Formula, Space group, System, Method, Remark, Cell spin magnetic moment [Bohr magnetons], Maximum spin magnetic moment on a single atom [Bohr magnetons]
8H-ZnS, "P6_3mc, #186", "Bi substitutional on S (Bi_S) (site 1 of 4), sublattice concentration 1/32", r²SCAN, "doubtful: the moment doesn't fit the electron count, so bands are partly filled on this k-mesh", 0.778, 0.195
MgPd3O6, Cmmm, "Au substituting for Pd (6-fold site), 1 in 12", optB88-vdW, "doubtful: the moment doesn't fit the electron count, so bands are partly filled on this k-mesh", 0.870, 0.226
InGaBAs3, "Imm2, #44", "Cd substitutional on In (Cd_In), sublattice concentration 1/5", r2SCAN+rVV10, doubtful, 0.481, 0.058
ZnN6, "C2, #5", "F substitutional on N (F_N) (site 4 of 8), dopant: F, 8.33%", optPBE-vdW, -, 2, 0.634